Relaxed structures from a DFT study of these cases, among others:
- a parallel bilayer of CdCl2 on GaSe in AbbA BcA stacking; sites lettered from the bottom, anions in capitals, strained to a common lattice
- a parallel bilayer of CdCl2 on GaSe in AbbA CaB stacking; sites lettered from the bottom, anions in capitals, strained to a common lattice
- a parallel bilayer of CdCl2 on GaSe midway between AbbA BcA and AbbA CaB stacking; sites lettered from the bottom, anions in capitals, strained to a common lattice
- a parallel bilayer of CdCl2 on GaSe in AbbA AbC stacking; sites lettered from the bottom, anions in capitals, strained to a common lattice
- a parallel bilayer of CdCl2 on GaSe sliding from AbbA BcA to AbbA CaB stacking; sites lettered from the bottom, anions in capitals, strained to a common lattice
- a parallel bilayer of CdCl2 on GaSe with its upper layer shifted 1/6 of the cell's long diagonal from AbbA AbC stacking; sites lettered from the bottom, anions in capitals, strained to a common lattice
- a parallel bilayer of CdCl2 on GaSe with its upper layer shifted 5/12 of the cell's long diagonal from AbbA AbC stacking; sites lettered from the bottom, anions in capitals, strained to a common lattice
- a parallel bilayer of CdCl2 on GaSe with its upper layer shifted 7/12 of the cell's long diagonal from AbbA AbC stacking; sites lettered from the bottom, anions in capitals, strained to a common lattice

They can include metastable forms, forms that only their symmetry keeps from distorting, and reference structures, such as a clean host or a free molecule. Many lattices were held, and may come from another functional.

A free-standing sheet (1 Cd and 2 Cl atoms), relaxed in r2SCAN+rVV10:
3
Lattice="3.264 -1.8845 0 3.264 1.8845 0 0 0 17" pbc="T T F"
Cl 0 0 7.025
Cd 2.176 0 8.5
Cl 4.352 0 9.975

A free-standing sheet (1 Cd, 2 Cl, 2 Ga and 2 Se atoms), relaxed in r2SCAN+rVV10:
7
Lattice="3.264 -1.8845 0 3.264 1.8845 0 0 0 25" pbc="T T F"
Se 0 0 6.76
Ga 2.176 0 7.915
Ga 2.176 0 10.348
Se 0 0 11.503
Cl 0 0 15.311
Cd 2.176 0 16.785
Cl 4.352 0 18.259

A free-standing sheet (1 Cd, 2 Cl, 2 Ga and 2 Se atoms), relaxed in r2SCAN+rVV10 with the layers' lateral shift held:
7
Lattice="3.264 -1.8845 0 3.264 1.8845 0 0 0 25" pbc="T T F"
Se 0.009 0 6.886
Ga 2.185 0 8.041
Ga 2.169 0 10.474
Se 6.517 0 11.628
Cl 1.099 0 15.171
Cd 3.261 0 16.645
Cl 5.432 0 18.119

A free-standing sheet (1 Cd, 2 Cl, 2 Ga and 2 Se atoms), relaxed in r2SCAN+rVV10:
7
Lattice="3.264 -1.8845 0 3.264 1.8845 0 0 0 25" pbc="T T F"
Se 0 0 7.082
Ga 2.176 0 8.236
Ga 2.176 0 10.669
Se 0 0 11.823
Cl 2.176 0 15.003
Cd 4.352 0 16.475
Cl 0 0 17.95

A free-standing sheet (1 Cd, 2 Cl, 2 Ga and 2 Se atoms), relaxed in r2SCAN+rVV10 with the layers' lateral shift held:
7
Lattice="3.264 -1.8845 0 3.264 1.8845 0 0 0 25" pbc="T T F"
Se 6.524 0 7.047
Ga 2.172 0 8.202
Ga 2.18 0 10.634
Se 0.004 0 11.788
Cl 2.713 0 15.025
Cd 4.898 0 16.497
Cl 0.549 0 17.972

A free-standing sheet (1 Cd, 2 Cl, 2 Ga and 2 Se atoms), relaxed in r2SCAN+rVV10 with the layers' lateral shift held:
7
Lattice="3.264 -1.8845 0 3.264 1.8845 0 0 0 25" pbc="T T F"
Se 6.527 0 7.025
Ga 2.175 0 8.18
Ga 2.178 0 10.613
Se 0 0 11.766
Cl 3.261 0 15.046
Cd 5.441 0 16.518
Cl 1.09 0 17.993

A free-standing sheet (1 Cd, 2 Cl, 2 Ga and 2 Se atoms), relaxed in r2SCAN+rVV10 with the layers' lateral shift held:
7
Lattice="3.264 -1.8845 0 3.264 1.8845 0 0 0 25" pbc="T T F"
Se 0.003 0 7.05
Ga 2.179 0 8.205
Ga 2.174 0 10.637
Se 6.523 0 11.791
Cl 3.811 0 15.021
Cd 5.983 0 16.493
Cl 1.629 0 17.968

A free-standing sheet (1 Cd, 2 Cl, 2 Ga and 2 Se atoms), relaxed in r2SCAN+rVV10:
7
Lattice="3.264 -1.8845 0 3.264 1.8845 0 0 0 25" pbc="T T F"
Se 0 0 7.092
Ga 2.176 0 8.247
Ga 2.176 0 10.68
Se 0 0 11.833
Cl 4.352 0 14.99
Cd 0 0 16.461
Cl 2.176 0 17.936

A free-standing sheet (1 Cd, 2 Cl, 2 Ga and 2 Se atoms), relaxed in r2SCAN+rVV10 with the layers' lateral shift held:
7
Lattice="3.264 -1.8845 0 3.264 1.8845 0 0 0 25" pbc="T T F"
Se 6.52 0 6.886
Ga 2.168 0 8.041
Ga 2.182 0 10.474
Se 0.01 0 11.628
Cl 5.431 0 15.171
Cd 1.09 0 16.645
Cl 3.271 0 18.119

A free-standing sheet (2 Ga and 2 Se atoms), relaxed in rev-vdW-DF2:
4
Lattice="3.2894 -1.8991 0 3.2894 1.8991 0 0 0 19" pbc="T T F"
Se 0 0 7.098
Ga 2.193 0 8.274
Ga 2.193 0 10.726
Se 0 0 11.902

A free-standing sheet (1 Cd and 2 Cl atoms), relaxed in rev-vdW-DF2:
3
Lattice="3.2894 -1.8991 0 3.2894 1.8991 0 0 0 17" pbc="T T F"
Cl 0 0 7.023
Cd 2.193 0 8.5
Cl 4.386 0 9.977

A free-standing sheet (1 Cd, 2 Cl, 2 Ga and 2 Se atoms), relaxed in rev-vdW-DF2:
7
Lattice="3.2894 -1.8991 0 3.2894 1.8991 0 0 0 25" pbc="T T F"
Se 0 0 6.757
Ga 2.193 0 7.932
Ga 2.193 0 10.384
Se 0 0 11.561
Cl 0 0 15.299
Cd 2.193 0 16.777
Cl 4.386 0 18.254

A free-standing sheet (1 Cd, 2 Cl, 2 Ga and 2 Se atoms), relaxed in rev-vdW-DF2 with the layers' lateral shift held:
7
Lattice="3.2894 -1.8991 0 3.2894 1.8991 0 0 0 25" pbc="T T F"
Se 0.012 0 6.877
Ga 2.205 0 8.053
Ga 2.183 0 10.505
Se 6.565 0 11.681
Cl 1.11 0 15.166
Cd 3.286 0 16.644
Cl 5.472 0 18.121

A free-standing sheet (1 Cd, 2 Cl, 2 Ga and 2 Se atoms), relaxed in rev-vdW-DF2:
7
Lattice="3.2894 -1.8991 0 3.2894 1.8991 0 0 0 25" pbc="T T F"
Se 0 0 7.07
Ga 2.193 0 8.246
Ga 2.193 0 10.698
Se 0 0 11.874
Cl 2.193 0 15.003
Cd 4.386 0 16.48
Cl 0 0 17.957

A free-standing sheet (1 Cd, 2 Cl, 2 Ga and 2 Se atoms), relaxed in rev-vdW-DF2 with the layers' lateral shift held:
7
Lattice="3.2894 -1.8991 0 3.2894 1.8991 0 0 0 25" pbc="T T F"
Se 6.572 0 7.034
Ga 2.187 0 8.21
Ga 2.199 0 10.661
Se 0.007 0 11.837
Cl 2.734 0 15.026
Cd 4.936 0 16.504
Cl 0.553 0 17.98

A free-standing sheet (1 Cd, 2 Cl, 2 Ga and 2 Se atoms), relaxed in rev-vdW-DF2 with the layers' lateral shift held:
7
Lattice="3.2894 -1.8991 0 3.2894 1.8991 0 0 0 25" pbc="T T F"
Se 6.578 0 7.012
Ga 2.192 0 8.188
Ga 2.195 0 10.64
Se 0 0 11.815
Cl 3.286 0 15.047
Cd 5.483 0 16.525
Cl 1.098 0 18.001

A free-standing sheet (1 Cd, 2 Cl, 2 Ga and 2 Se atoms), relaxed in rev-vdW-DF2 with the layers' lateral shift held:
7
Lattice="3.2894 -1.8991 0 3.2894 1.8991 0 0 0 25" pbc="T T F"
Se 0.004 0 7.038
Ga 2.197 0 8.214
Ga 2.19 0 10.666
Se 6.573 0 11.841
Cl 3.841 0 15.021
Cd 6.03 0 16.498
Cl 1.642 0 17.975

A free-standing sheet (1 Cd, 2 Cl, 2 Ga and 2 Se atoms), relaxed in rev-vdW-DF2:
7
Lattice="3.2894 -1.8991 0 3.2894 1.8991 0 0 0 25" pbc="T T F"
Se 0 0 7.082
Ga 2.193 0 8.258
Ga 2.193 0 10.709
Se 0 0 11.883
Cl 4.386 0 14.989
Cd 0 0 16.465
Cl 2.193 0 17.942

A free-standing sheet (1 Cd, 2 Cl, 2 Ga and 2 Se atoms), relaxed in rev-vdW-DF2 with the layers' lateral shift held:
7
Lattice="3.2894 -1.8991 0 3.2894 1.8991 0 0 0 25" pbc="T T F"
Se 6.568 0 6.877
Ga 2.182 0 8.053
Ga 2.202 0 10.505
Se 0.014 0 11.68
Cl 5.471 0 15.167
Cd 1.099 0 16.645
Cl 3.298 0 18.122

A free-standing sheet (2 Ga and 2 Se atoms), relaxed in optB86b-vdW:
4
Lattice="3.28 -1.8937 0 3.28 1.8937 0 0 0 19" pbc="T T F"
Se 0 0 7.097
Ga 2.187 0 8.277
Ga 2.187 0 10.723
Se 0 0 11.903

A free-standing sheet (1 Cd and 2 Cl atoms), relaxed in optB86b-vdW:
3
Lattice="3.28 -1.8937 0 3.28 1.8937 0 0 0 17" pbc="T T F"
Cl 0 0 7.02
Cd 2.187 0 8.5
Cl 4.373 0 9.98

A free-standing sheet (1 Cd, 2 Cl, 2 Ga and 2 Se atoms), relaxed in optB86b-vdW:
7
Lattice="3.28 -1.8937 0 3.28 1.8937 0 0 0 25" pbc="T T F"
Se 0 0 6.759
Ga 2.187 0 7.938
Ga 2.187 0 10.385
Se 0 0 11.565
Cl 0 0 15.287
Cd 2.187 0 16.769
Cl 4.373 0 18.25

A free-standing sheet (1 Cd, 2 Cl, 2 Ga and 2 Se atoms), relaxed in optB86b-vdW with the layers' lateral shift held:
7
Lattice="3.28 -1.8937 0 3.28 1.8937 0 0 0 25" pbc="T T F"
Se 0.013 0 6.879
Ga 2.2 0 8.058
Ga 2.176 0 10.505
Se 6.545 0 11.684
Cl 1.108 0 15.155
Cd 3.277 0 16.637
Cl 5.456 0 18.118

A free-standing sheet (1 Cd, 2 Cl, 2 Ga and 2 Se atoms), relaxed in optB86b-vdW:
7
Lattice="3.28 -1.8937 0 3.28 1.8937 0 0 0 25" pbc="T T F"
Se 0 0 7.067
Ga 2.187 0 8.245
Ga 2.187 0 10.692
Se 0 0 11.872
Cl 2.187 0 14.999
Cd 4.373 0 16.479
Cl 0 0 17.959

A free-standing sheet (1 Cd, 2 Cl, 2 Ga and 2 Se atoms), relaxed in optB86b-vdW with the layers' lateral shift held:
7
Lattice="3.28 -1.8937 0 3.28 1.8937 0 0 0 25" pbc="T T F"
Se 6.554 0 7.032
Ga 2.18 0 8.211
Ga 2.193 0 10.658
Se 0.007 0 11.837
Cl 2.726 0 15.02
Cd 4.922 0 16.501
Cl 0.552 0 17.981

A free-standing sheet (1 Cd, 2 Cl, 2 Ga and 2 Se atoms), relaxed in optB86b-vdW with the layers' lateral shift held:
7
Lattice="3.28 -1.8937 0 3.28 1.8937 0 0 0 25" pbc="T T F"
Se 6.559 0 7.009
Ga 2.185 0 8.188
Ga 2.189 0 10.635
Se 0 0 11.814
Cl 3.277 0 15.042
Cd 5.468 0 16.523
Cl 1.095 0 18.003

A free-standing sheet (1 Cd, 2 Cl, 2 Ga and 2 Se atoms), relaxed in optB86b-vdW with the layers' lateral shift held:
7
Lattice="3.28 -1.8937 0 3.28 1.8937 0 0 0 25" pbc="T T F"
Se 0.005 0 7.037
Ga 2.192 0 8.216
Ga 2.183 0 10.663
Se 6.553 0 11.841
Cl 3.83 0 15.014
Cd 6.013 0 16.494
Cl 1.637 0 17.974

A free-standing sheet (1 Cd, 2 Cl, 2 Ga and 2 Se atoms), relaxed in optB86b-vdW:
7
Lattice="3.28 -1.8937 0 3.28 1.8937 0 0 0 25" pbc="T T F"
Se 0 0 7.076
Ga 2.187 0 8.255
Ga 2.187 0 10.702
Se 0 0 11.879
Cl 4.373 0 14.987
Cd 0 0 16.467
Cl 2.187 0 17.947

A free-standing sheet (1 Cd, 2 Cl, 2 Ga and 2 Se atoms), relaxed in optB86b-vdW with the layers' lateral shift held:
7
Lattice="3.28 -1.8937 0 3.28 1.8937 0 0 0 25" pbc="T T F"
Se 6.548 0 6.878
Ga 2.175 0 8.057
Ga 2.196 0 10.504
Se 0.015 0 11.684
Cl 5.455 0 15.156
Cd 1.096 0 16.638
Cl 3.289 0 18.118

A free-standing sheet (2 Ga and 2 Se atoms), relaxed in LDA:
4
Lattice="3.2206 -1.8594 0 3.2206 1.8594 0 0 0 19" pbc="T T F"
Se 0 0 7.137
Ga 2.147 0 8.298
Ga 2.147 0 10.702
Se 0 0 11.863

A free-standing sheet (1 Cd and 2 Cl atoms), relaxed in LDA:
3
Lattice="3.2206 -1.8594 0 3.2206 1.8594 0 0 0 17" pbc="T T F"
Cl 0 0 7.054
Cd 2.147 0 8.5
Cl 4.294 0 9.946

A free-standing sheet (1 Cd, 2 Cl, 2 Ga and 2 Se atoms), relaxed in LDA:
7
Lattice="3.2206 -1.8594 0 3.2206 1.8594 0 0 0 25" pbc="T T F"
Se 0 0 6.852
Ga 2.147 0 8.013
Ga 2.147 0 10.417
Se 0 0 11.58
Cl 0 0 15.255
Cd 2.147 0 16.704
Cl 4.294 0 18.15

A free-standing sheet (1 Cd, 2 Cl, 2 Ga and 2 Se atoms), relaxed in LDA with the layers' lateral shift held:
7
Lattice="3.2206 -1.8594 0 3.2206 1.8594 0 0 0 25" pbc="T T F"
Se 0.006 0 6.973
Ga 2.153 0 8.134
Ga 2.142 0 10.538
Se 6.434 0 11.701
Cl 1.081 0 15.12
Cd 3.219 0 16.569
Cl 5.362 0 18.015

A free-standing sheet (1 Cd, 2 Cl, 2 Ga and 2 Se atoms), relaxed in LDA:
7
Lattice="3.2206 -1.8594 0 3.2206 1.8594 0 0 0 25" pbc="T T F"
Se 0 0 7.185
Ga 2.147 0 8.346
Ga 2.147 0 10.75
Se 0 0 11.913
Cl 2.147 0 14.926
Cd 4.294 0 16.376
Cl 0 0 17.821

A free-standing sheet (1 Cd, 2 Cl, 2 Ga and 2 Se atoms), relaxed in LDA with the layers' lateral shift held:
7
Lattice="3.2206 -1.8594 0 3.2206 1.8594 0 0 0 25" pbc="T T F"
Se 6.437 0 7.146
Ga 2.142 0 8.307
Ga 2.151 0 10.712
Se 0.005 0 11.874
Cl 2.677 0 14.954
Cd 4.833 0 16.404
Cl 0.542 0 17.85

A free-standing sheet (1 Cd, 2 Cl, 2 Ga and 2 Se atoms), relaxed in LDA with the layers' lateral shift held:
7
Lattice="3.2206 -1.8594 0 3.2206 1.8594 0 0 0 25" pbc="T T F"
Se 6.44 0 7.12
Ga 2.146 0 8.281
Ga 2.149 0 10.685
Se 0 0 11.847
Cl 3.218 0 14.982
Cd 5.368 0 16.432
Cl 1.075 0 17.878

A free-standing sheet (1 Cd, 2 Cl, 2 Ga and 2 Se atoms), relaxed in LDA with the layers' lateral shift held:
7
Lattice="3.2206 -1.8594 0 3.2206 1.8594 0 0 0 25" pbc="T T F"
Se 0.003 0 7.15
Ga 2.15 0 8.311
Ga 2.146 0 10.716
Se 6.437 0 11.877
Cl 3.759 0 14.95
Cd 5.904 0 16.398
Cl 1.609 0 17.844

A free-standing sheet (1 Cd, 2 Cl, 2 Ga and 2 Se atoms), relaxed in LDA:
7
Lattice="3.2206 -1.8594 0 3.2206 1.8594 0 0 0 25" pbc="T T F"
Se 0 0 7.197
Ga 2.147 0 8.358
Ga 2.147 0 10.762
Se 0 0 11.923
Cl 4.294 0 14.912
Cd 0 0 16.36
Cl 2.147 0 17.806

A free-standing sheet (1 Cd, 2 Cl, 2 Ga and 2 Se atoms), relaxed in LDA with the layers' lateral shift held:
7
Lattice="3.2206 -1.8594 0 3.2206 1.8594 0 0 0 25" pbc="T T F"
Se 6.436 0 6.972
Ga 2.142 0 8.133
Ga 2.151 0 10.537
Se 0.007 0 11.699
Cl 5.362 0 15.122
Cd 1.075 0 16.571
Cl 3.225 0 18.017

A free-standing sheet (1 Cd, 2 Cl, 2 Ga and 2 Se atoms), relaxed in r2SCAN+rVV10 with the layers' lateral shift held:
7
Lattice="3.264 -1.8845 0 3.264 1.8845 0 0 0 25" pbc="T T F"
Se 3.263 1.875 6.965
Ga 2.175 -0.009 8.12
Ga 2.177 0.007 10.553
Se 3.264 -1.873 11.707
Cl 3.262 0.46 15.104
Cd 5.441 0.474 16.577
Cl 1.089 0.479 18.052
